According to DFT (PBE), CSiSnTa (#25) has an enthalpy of formation of 0.54 eV atom⁻¹. At the DFT (PBEsol) level, Ga3In2P9Sc3Y (#157) shows an enthalpy of formation of -0.59 eV atom⁻¹. At the RPBE level, Ge11Si (#8) (remark: doubtful: it includes the strain energy of another functional's geometry) shows an enthalpy of formation of 0.01 eV atom⁻¹. At the DFT (PBE) level, Zn3Bi2 (Pn-3m) (remark: doubtful: it includes the strain energy of another functional's geometry) shows an enthalpy of formation of 0.27 eV atom⁻¹. At the MACE-MPA-0 (machine-learned potential) level, N3W4 (#139) shows an enthalpy of formation of -0.07 eV atom⁻¹. According to MACE-MPA-0 (machine-learned potential), AsPSnZn (#24) has an enthalpy of formation of -0.20 eV atom⁻¹. At the WC level, copper gallium oxide (#156) (remark: doubtful: it includes the strain energy of another functional's geometry) shows an enthalpy of formation of -1.08 eV atom⁻¹. At the DFT (r2SCAN) level, W2S3Te (P-6m2) (P3m1 order with 15% unlike pairs) (remark: doubtful: it includes the strain energy of another functional's geometry) shows an enthalpy of formation of -0.62 eV atom⁻¹.